DFT results

compound & space group & case & method & result \\
\hline
TiAl3-type Pd3Tl & I4/mmm & - & r²SCAN & ε″ (interband, 0.5 eV) 20; ε″ (interband, 0.75 eV) 19; ε″ (interband, 1 eV) 24; ε″ (interband, 1.25 eV) 29; ε″ (interband, 1.5 eV) 29; ε″ (interband, 2 eV) 19 \\
Hf2TaRh & P4/mmm & - & r²SCAN & mean Bader charge on hafnium atoms 1.18 e; mean Bader charge on tantalum atoms -0.75 e; mean Bader charge on rhodium atoms -1.60 e \\
Mg$_3$Ag$_3$Ga$_8$ & Immm, #71 & - & r²SCAN & V/N 18.0 Å^3/atom \\
Zn2Al2S5 & P21 & - & r²SCAN & elastic tensor component C$_{44}$ 25.2 GPa; elastic tensor component C$_{55}$ 27.7 GPa; elastic tensor component C$_{66}$ 24.8 GPa; elastic tensor component C$_{15}$ 0.1 GPa; elastic tensor component C$_{25}$ 0.1 GPa; elastic tensor component C$_{35}$ 0.0 GPa \\
Y$_8$NiZn$_2$ & C2/m, #12 & - & r²SCAN & d ln μ/d ln V of the magnetic moment μ 1.24; hydrostatic bulk modulus 51.1 GPa \\
GaPSe$_2$S$_2$ & P1, #1 & - & r²SCAN+rVV10 shifted to the HSE06 gap & refractive index at 589 nm at 34° to the c axis 2.57; refractive index at 589 nm in a direction 44° from the a axis 2.65; refractive index at 589 nm in a direction 47° from the a axis 2.68 \\
V$_2$AtBr$_5$ & C2, #5 & - & r²SCAN+U+rVV10 shifted to the HSE06 gap & calculated absorption onset energy minus bandgap 0.05 eV; threshold energy for direct absorption of 10 per micrometer 2.04 eV; linear absorption coefficient (direct transitions, 589 nm) 12 per μm; maximum theoretical PV efficiency for a 0.5-micrometer-thick absorber (direct absorption only) 22.1 % \\
Sr8Sb4OF2 & I4/mmm & 121Sb Mössbauer spectrum & r²SCAN+rVV10 & mean isomer shift δ with respect to InSb 1.68 mm/s \\
Cd2ScTaO6 & P21/c & - & r²SCAN & calculated smallest direct gap 3.27 eV; calculated band gap with SOC 3.27 eV \\
ZrTaC & C2/m, #12 & - & r²SCAN & mean Bader charge on zirconium atoms 1.46 e; mean Bader charge on tantalum atoms 0.58 e; mean Bader charge on carbon atoms -2.04 e \\
Sc$_3$Co$_8$Ga & R3m, #160 & - & r²SCAN & gallium 4p occupation number per atom 2.7; DOS-weighted average of E − E$_F$ over occupied Ga 4p states -3.54 eV \\
CaAs$_2$ & Pnma, #62 & - & r²SCAN & ε′(633 nm) 13; imaginary part of the dielectric constant at a wavelength of 633 nm 9.6 \\